Simulation summary

Calculations on a surface Zn atom (bonded to 3 O, and to O of the adsorbate; 1.3 Å below the adsorbate-free surface's top heavy atom; one of 2 alike) beside the adsorbed product of the step OH* + tBuOH → OtBu* + H2O on (0001)-oriented wurtzite-phase ZnO, surface-hydroxylated to 5.6 bridging OH groups/nm² (adsorbed at a surface density of 0.92 × 10¹⁴ per cm²) with r²SCAN on r²SCAN+rVV10 geometries (remark: the slab has an unscreened polarization field; the product may have lower forms) yield a Bader charge of Zn (ground state) of 1.27 e, a Bader charge of Zn (with the core hole, counting its charge) of 1.84 e and a range of the initial-state Zn 2p3/2 shifts over the like atoms (highest less lowest) of 0.07 eV.